First-principles data

SrBi2ZrO6 (R3) was studied in DFT-r2SCAN, where its size of the Zr NMR quadrupolar coupling C_Q equals 29.0 MHz and its Zr NQR frequency ν_NQR (highest line) equals 8.69 MHz.

Within DFT-r2SCAN, CrCoPt2 (P4/mmm, no. 123) is found to have a size of the Co NMR quadrupolar coupling C_Q of 20.5 MHz and a Co NQR frequency ν_NQR (highest line) of 4.40 MHz.

AlSbSeCl4 (I-4, no. 82) was studied in r²SCAN+rVV10, where its size of the Sb NMR quadrupolar coupling C_Q equals 216 MHz, its Sb NQR frequency ν_NQR (highest line) equals 63.7 MHz, its electric field gradient V_zz at Se equals 7.87 ×10²¹ V/m² and its EFG asymmetry (Se) equals 0.06.

Within DFT-r2SCAN, La2NiIr3Al4 (P-4m2) is found to have a size of the Ni NMR quadrupolar coupling C_Q of 1.20 MHz and a Ni NQR frequency ν_NQR (highest line) of 0.601 MHz.

Ag2ScInS4 (I-4) was studied in DFT-r2SCAN, where its size of the In NMR quadrupolar coupling C_Q equals 20.4 MHz, its In NQR frequency ν_NQR (highest line) equals 3.40 MHz, its electric field gradient V_zz at S equals 6.84 ×10²¹ V/m², its EFG asymmetry (S) equals 0.41, its size of the S NMR quadrupolar coupling C_Q equals 11.5 MHz and its S NQR frequency ν_NQR (highest line) equals 5.90 MHz.

Within DFT-r2SCAN, SrZnAl2 (Cmcm, no. 63) is found to have a size of the Zn NMR quadrupolar coupling C_Q of 6.62 MHz, a Zn NQR frequency ν_NQR (highest line) of 1.87 MHz, an electric field gradient V_zz at Al of 1.30 ×10²¹ V/m², an EFG asymmetry (Al) of 0.76, a size of the Al NMR quadrupolar coupling C_Q of 4.60 MHz and an Al NQR frequency ν_NQR (highest line) of 1.27 MHz.

CsBaHgBr5 (C2/c, no. 15) was studied in r²SCAN+rVV10, where its size of the Ba NMR quadrupolar coupling C_Q equals 63.1 MHz and its Ba NQR frequency ν_NQR (highest line) equals 31.8 MHz.

CoPt8Cu2 (C2/m, no. 12) was studied in DFT-r2SCAN, where its size of the Cu NMR quadrupolar coupling C_Q equals 4.94 MHz and its Cu NQR frequency ν_NQR (highest line) equals 2.74 MHz.